First-principles data

PBEsol ΔSCF on HSE06 geometries gives an O atom (bonded to 3 Al at 1.78 to 1.85 Å; 3.5 Å from the defect's centre; 1.4 Å into the amorphous Al2O3 from the interface at the N face (000-1) of GaN) at an N dangling bond (backed by three Ga) with O in place of the N (charge 0; 1.2 Å into the GaN from the interface at the N face (000-1) of GaN) in a stack of Al$_2$O$_3$ on (0001)-oriented GaN (remark: atoms' shifts narrowly missed their lab check; one small model of the interface; the glass has partly ordered) a core-level O 1s binding-energy shift (relative to the mean line inside the amorphous Al2O3 without the defect) of 0.60 eV, an initial-state part of the O 1s shift (relative to the mean line inside the amorphous Al2O3 without the defect) of 0.75 eV and a final-state (screening) part of the O 1s shift (relative to the mean line inside the amorphous Al2O3 without the defect) of -0.15 eV.
HSE06 ΔSCF on r2SCAN geometries gives an O atom (neighbours In at 2.11 Å (which has 5 O), In at 2.25 Å (6 O), In at 2.30 Å (5 O), In at 2.34 Å (6 O); 2.25 Å from the defect) at an O vacancy (charge +2; the missing O was bonded to 4 In; nearest metals In at 2.3 Å, In at 2.7 Å, In at 2.7 Å, In at 2.8 Å and In at 3.4 Å) in amorphous In-Zn-O with In:Zn = 5:1 (remark: not checked against measurements; a learned potential made the glass; without the cell's charged background, about 0.2 eV higher per unit of positive charge) a core-level O 1s binding-energy shift (relative to its element's mean in the defect-free film) of 0.96 eV.
r2SCAN ΔSCF predicts that an O atom (neighbours Zn at 1.94 Å (which has 4 O), Zn at 1.95 Å (5 O), In at 2.08 Å (6 O), In at 2.45 Å (6 O)) in a-InGaZnO (In:Ga:Zn = 3:1:1) (defect-free, quenched sample 6) (remark: not checked against measurements; a learned potential made the glass) has a core-level O 1s binding-energy shift (relative to its element's mean in the defect-free film) of -0.35 eV.
LAK ΔSCF on r2SCAN geometries predicts that the O atom (of those within 4 Å) whose 1s level changes most at interstitial H (charge -1) in amorphous In-Ga-Zn oxide (In:Ga:Zn = 1:3:2) (remark: not checked against measurements; a learned potential made the glass; without the cell's charged background, about 0.2 eV higher per unit of positive charge; some sites aren't minima in HSE06; some sites include a lasting rearrangement of the glass; most sites probably have a lower form) has a core-level O 1s binding-energy shift (relative to its element's mean in the defect-free film, mean over the 6 sites where it's bonded to 1 In, 1 Ga and 1 Zn) of -0.74 eV and a core-level O 1s binding-energy shift (relative to its element's mean in the defect-free film, mean over the 4 sites where it's bonded to 1 In, 1 Ga and 2 Zn) of -0.50 eV.
HSE06 ΔSCF gives an O atom (bonded to 3 Zr at 2.07 to 2.38 Å and 1 Hf at 2.15 Å; 2.4 Å from the defect's centre; 2.7 Å into the amorphous Hf0.5Zr0.5O2 from the SiO2/Hf0.5Zr0.5O2 interface nearest the channel's lower face) at an O vacancy (charge 0; 0.9 Å into the amorphous Hf0.5Zr0.5O2 from the SiO2/Hf0.5Zr0.5O2 interface nearest the channel's lower face) in a stack of Hf0.5Zr0.5O2/SiO2 on Si(001) (remark: atoms' shifts narrowly missed their lab check; one small model of the interface) a core-level O 1s binding-energy shift (relative to the same atom without the defect) of 0.17 eV.
PBEsol ΔSCF on r2SCAN geometries gives the vacancy-F pair (Vac$_{Al}$–F$_{O}$) in rhombohedral LaAlO$_3$ (charge -2, atom: O with 1 Al at 1.81 Å and 4 La at 2.39 to 2.75 Å, 2.1 Å from the defect) (remark: such values missed their lab check) a core-level O 1s binding-energy shift (relative to the perfect crystal) of -1.04 eV.
LAK ΔSCF on r2SCAN geometries gives the O atom (of those within 4 Å) whose 1s level changes most at an O vacancy (charge 0) in amorphous In-Zn-O with In:Zn = 2:1 (remark: not checked against measurements; a learned potential made the glass; some sites may ionize in a larger cell; some sites aren't minima in HSE06; some sites include a lasting rearrangement of the glass) a core-level O 1s binding-energy shift (relative to its element's mean in the defect-free film, mean over the 5 sites where it's bonded to 4 In) of -0.09 eV.
HSE06 ΔSCF on r2SCAN geometries gives an O atom (of a hydroxyl; neighbours Ga at 1.88 Å (which has 5 O), Ga at 2.07 Å (5 O); H at 0.989 Å; 0.99 Å from the defect) at interstitial H (charge -1; as a hydroxyl; nearest metals Ga at 2.3 Å, Ga at 2.6 Å, Ga at 2.7 Å, Zn at 3.0 Å and Ga at 3.2 Å) in amorphous Ga-Zn-O with Ga:Zn = 5:1 (remark: a learned potential made the glass; metals trap two of the electrons; includes a lasting rearrangement of the glass; without the cell's charged background, about 0.2 eV higher per unit of positive charge) a core-level O 1s binding-energy shift (relative to its element's mean in the defect-free film) of 0.58 eV.
HSE06 ΔSCF on r2SCAN geometries predicts that an O atom (neighbours Ga at 1.86 Å (which has 4 O), Zn at 1.98 Å (4 O), Zn at 2.06 Å (4 O), In at 2.25 Å (6 O)) in a-InGaZnO (In:Ga:Zn = 2:1:3) (defect-free, quenched sample 6) (remark: not checked against measurements; a learned potential made the glass) has a core-level O 1s binding-energy shift (relative to its element's mean in the defect-free film) of 0.59 eV.
HSE06 ΔSCF on r2SCAN geometries predicts that an O atom (neighbours Ga at 1.84 Å (which has 4 O), Ga at 1.86 Å (4 O), In at 2.15 Å (5 O)) in amorphous In-Ga-O with In:Ga = 1:5 (defect-free, quenched sample 6) (remark: not checked against measurements; a learned potential made the glass) has a core-level O 1s binding-energy shift (relative to its element's mean in the defect-free film) of 0.27 eV.
HSE06 ΔSCF gives an O atom (bonded to 1 H at 0.99 Å and 2 Al at 1.82 to 1.83 Å; bonded to the added H; 4.6 Å into the amorphous Al2O3 from the interface) at an O vacancy with added 2 H (charge +2; 3.0 Å into the amorphous Al2O3 from the interface) in a stack of amorphous Al2O3 on amorphous SiO2 (remark: atoms' shifts narrowly missed their lab check; one small model of the interface) a core-level O 1s binding-energy shift (relative to the mean line inside the amorphous Al2O3 without the defect) of 3.46 eV.
HSE06 ΔSCF gives an O atom (bonded to 2 Si at 1.62 to 1.68 Å with an angle of 161°; 3.4 Å from the defect's centre; 1.8 Å into the amorphous SiO2 from the interface) at a Ge dangling bond (backed by two Ge and one Si) (charge -1; 0.1 Å into the Si0.25Ge0.75 from the interface) in a stack of SiO2 on relaxed Si0.25Ge0.75(001) (remark: atoms' shifts narrowly missed their lab check; one small model of the interface; the alloy is an ordered stand-in) a core-level O 1s binding-energy shift (relative to the mean line inside the amorphous SiO2 without the defect) of -1.22 eV.
r2SCAN ΔSCF gives an O atom (neighbours Ga at 1.88 Å (which has 4 O), In at 2.06 Å (4 O), In at 2.08 Å (5 O); 2.71 Å from the defect) at an O vacancy holding one H (charge +1; as H on metal; the missing O was bonded to 4 In; nearest metals In at 2.2 Å, In at 2.2 Å, In at 2.5 Å, In at 2.6 Å and Ga at 3.6 Å) in amorphous In-Ga-O with In:Ga = 2:1 (remark: not checked against measurements; a learned potential made the glass; without the cell's charged background, about 0.2 eV higher per unit of positive charge) a core-level O 1s binding-energy shift (relative to its element's mean in the defect-free film) of 0.25 eV.
PBEsol ΔSCF on r2SCAN+rVV10 geometries gives an O atom (in C4H11O3P; bonded to H and P; donating an H bond to Cl; one of 2 alike) of reacted BuPO3H2 (bonded to the surface, from which Cl came loose) on Si(100)-(2×1), with one Cl on each dimer atom (coverage 0.42 per nm²) (remark: not checked against measurements; other products may be lower) a core-level O 1s binding-energy shift (relative to O bonded to H and P in gaseous BuPO3H2) of -0.57 eV.
LAK ΔSCF on r2SCAN geometries gives an O atom (neighbours Zn at 2.07 Å (which has 3 O), Zn at 2.11 Å (5 O), Zn at 2.11 Å (4 O), Zn at 2.14 Å (4 O), In at 2.24 Å (6 O); 2.58 Å from the defect) at an O vacancy (charge 0; the missing O was bonded to 4 Zn; nearest metals Zn at 1.7 Å, Zn at 1.7 Å, Zn at 1.8 Å, Zn at 2.4 Å and Zn at 3.2 Å) in amorphous In-Zn-O with In:Zn = 1:5 (remark: not checked against measurements; a learned potential made the glass) a core-level O 1s binding-energy shift (relative to its element's mean in the defect-free film) of -0.19 eV.
HSE06 ΔSCF on r2SCAN geometries gives an O atom (neighbours Ga at 1.83 Å (which has 4 O), Ga at 1.93 Å (4 O), Ga at 2.11 Å (5 O); 1.51 Å from the defect) at an O vacancy (charge +2; the missing O was bonded to 3 Ga; nearest metals Ga at 1.9 Å, Ga at 1.9 Å, Ga at 2.1 Å, Ga at 3.2 Å and Zn at 3.5 Å) in amorphous Ga-Zn oxide (Ga:Zn = 2:1) (remark: not checked against measurements; a learned potential made the glass; includes a lasting rearrangement of the glass; without the cell's charged background, about 0.2 eV higher per unit of positive charge) a core-level O 1s binding-energy shift (relative to its element's mean in the defect-free film) of 0.44 eV.
PBEsol ΔSCF on HSE06 geometries gives an O atom (bonded to 2 Al at 1.79 to 1.98 Å and 1 Zr at 2.04 Å; 4.8 Å from the defect's centre; 0.2 Å into the amorphous Al2O3 from the interface) at an O vacancy (charge 0; 0.9 Å into the amorphous Al2O3 from the interface) in a stack of amorphous ZrO2 on amorphous Al2O3 (remark: atoms' shifts narrowly missed their lab check; one small model of the interface; includes a wider rearrangement of the stack) a core-level O 1s binding-energy shift (relative to the same atom without the defect) of 0.13 eV, an initial-state part of the O 1s shift (relative to the same atom without the defect) of 0.15 eV and a final-state (screening) part of the O 1s shift (relative to the same atom without the defect) of -0.02 eV.
r2SCAN ΔSCF on HSE06 geometries gives an O atom (bonded to 3 Si at 1.77 to 1.93 Å; 2.6 Å from the defect's centre; 0.6 Å into the Si from the interface) at interstitial H (charge +1; 0.1 Å into the Si from the interface) in a stack of Si4O5N2 on Si(001) (remark: atoms' shifts narrowly missed their lab check; one small model of the interface; includes a wider rearrangement of the stack; atoms move off their sites; includes this model's interface dipole) a core-level O 1s binding-energy shift (relative to the mean line inside the amorphous Si4O5N2 without the defect) of 0.99 eV.
PBEsol ΔSCF on r2SCAN+rVV10 geometries predicts that an O atom (in C2F3O2; bonded to C, and to Cu of the surface) of reacted CF3COOH (split into C2F3O2 (on Cu) and H (on O)) on clean Cu$_2$O(111) (coverage 0.81 per nm²) (remark: not checked against measurements; another termination may be more stable; the surface is metastable, as it has a lower form; includes a rearrangement of the slab; other products may be lower) has a core-level O 1s binding-energy shift (relative to O bonded to C in gaseous CF3COOH) of -2.12 eV.
RPBE ΔSCF on r2SCAN+rVV10 geometries predicts that an O atom (bonded to C and Ti, and to Si of the surface; one of 3 alike) of intact adsorbed Ti(OMe)4 on bare CoSi2(111), ending in a Si-Co-Si trilayer (coverage 0.91 per nm²) (remark: not checked against measurements) has a core-level O 1s binding-energy shift (relative to O bonded to C and Ti in gaseous Ti(OMe)4, after adding the adsorbate-free surface's work function) of 1.04 eV.
HSE06 ΔSCF on r2SCAN geometries predicts that an O atom (neighbours Ga at 1.85 Å (which has 4 O), In at 2.10 Å (4 O), In at 2.49 Å (6 O)) in a-InGaZnO (In:Ga:Zn = 4:1:1) (defect-free, quenched sample 7) (remark: not checked against measurements; a learned potential made the glass) has a core-level O 1s binding-energy shift (relative to its element's mean in the defect-free film) of 0.15 eV.
PBEsol ΔSCF on r2SCAN geometries gives an O atom (bonded to 3 Al at 1.75 to 1.84 Å; 2.8 Å from the defect's centre; 3.6 Å into the amorphous Al2O3 from the electrode's outer plane) at interstitial O (2.0 Å into the amorphous Al2O3 from the electrode's outer plane) in a stack of amorphous Al$_2$O$_3$ sandwiched between TaN(001) electrodes with 4.8 additional O atoms/nm² (remark: atoms' shifts narrowly missed their lab check; one small model of the interface; the stack has a lower, rebuilt form; includes a wider rearrangement of the stack; atoms move off their sites) a core-level O 1s binding-energy shift (relative to the same atom without the defect) of 0.62 eV, an initial-state part of the O 1s shift (relative to the same atom without the defect) of -0.87 eV and a final-state (screening) part of the O 1s shift (relative to the same atom without the defect) of 1.49 eV.
r2SCAN ΔSCF predicts that S on O's site next to Sr on Hf's site in monoclinic HfO2 (P21/c) (charge 0, on the O site with 3 Hf at 2.04 to 2.14 Å, atom: O with 2 Hf at 1.99 to 2.02 Å and 1 Sr at 2.48 Å, 2.5 Å from the defect) (remark: such values missed their lab check) has a core-level O 1s binding-energy shift (relative to the same site in the perfect crystal) of -0.73 eV, a core-level O 1s binding-energy shift (relative to the mean over O's sites in the perfect crystal) of -0.98 eV, an initial-state part of the O 1s shift (relative to the same site in the perfect crystal) of -0.57 eV and a final-state (screening) part of the O 1s shift (relative to the same site in the perfect crystal) of -0.16 eV.
LAK ΔSCF on r2SCAN geometries gives the O atom (of those within 4 Å) whose 1s level changes most at an O vacancy holding one H (charge -1; with two electrons trapped on metals) in a-InGaZnO (In:Ga:Zn = 5:1:3) (remark: not checked against measurements; a learned potential made the glass; without the cell's charged background, about 0.2 eV higher per unit of positive charge; most sites may ionize in a larger cell; most sites are probably less stable than at charge +1) a core-level O 1s binding-energy shift (relative to its element's mean in the defect-free film, mean over 18 sites) of -0.55 eV, a core-level O 1s binding-energy shift (relative to its element's mean in the defect-free film, lowest of 18 sites) of -1.54 eV, a core-level O 1s binding-energy shift (relative to its element's mean in the defect-free film, highest of 18 sites) of 0.25 eV, a core-level O 1s binding-energy shift (relative to its element's mean in the defect-free film, mean over the 4 sites where it's bonded to 2 In and 2 Zn) of -0.31 eV and a core-level O 1s binding-energy shift (relative to its element's mean in the defect-free film, mean over the 3 sites where it's bonded to 1 In, 1 Ga and 1 Zn) of -0.56 eV.